Simulation summary

Calculations on a neutral missing S atom (VS) in cubic ordered Mg0.75Cd0.25S [P-43m, no. 215] with DFT (r2SCAN) yield a change of the net moment by a vacancy of 0.00 μB.

Calculations on tetragonal CaKP [P4/nmm, no. 129] with DFT (r2SCAN) yield an energy of the cheapest swap of two unlike atoms of 1.71 eV.

With DFT (r2SCAN), we obtain for triclinic B24O48Sc7W [P1, no. 1] a bulk modulus of 44 GPa.

With hybrid DFT (HSE06), we obtain for orthorhombic CdCs2Se2 [Ibam, no. 72] a volume of 39.4 Å³/atom.

Calculations on Mn2B3 [Cmcm] (no spin) with DFT (r2SCAN) yield a density of 6.33 g/cm³, a cohesive energy of 5.11 eV/atom and a states at Fermi level of 0.962 per eV per atom.

With r²SCANh, we obtain for tetragonal Ga2SnTe [I-42d, no. 122] a net magnetic moment of 0.00 μB/atom.

Calculations on monoclinic BiScSe3 [P21/m, no. 11] with DFT (r2SCAN) yield a net magnetic moment of 0.00 μB/atom.

With hybrid DFT (HSE06), we obtain for tetragonal C2O6Y [I-42d, no. 122] a theoretical band gap of 0.00 eV.